| formula | space group | functional | mean atomic volume [Å³ per atom] |
|---|---|---|---|
| C3TiW2 | R3m | r²SCAN | 10.3 |
| Li8Pb5 | I4/mmm | r²SCAN | 20.7 |
| B2GaMg2 | P63/mmc | r²SCAN | 13.3 |
| CoH6Mg2 | Fm-3m | r²SCAN | 7.1 |
| Mg2Ir3Ge | P-3m1 | r²SCAN | 14.2 |
| B4ScTi | P6/mmm | r²SCAN | 9.2 |
| BMgO4Sb | Pnma | r²SCAN+rVV10 | 12.2 |
| Ni4Pb3TlZr4 | P-43m | GGA-PBEsol | 19.4 |